r2SCAN+rVV10 predicts that Li(110)/Mo-terminated Mo₂B(001) (CuAl2 structure) has a W_sep of 2.20 J m⁻², a work of adhesion (capped at twice the metal surface energy) of 1.10 J m⁻², a contact angle of 0 deg and a metal–substrate distance of 2.36 angstrom.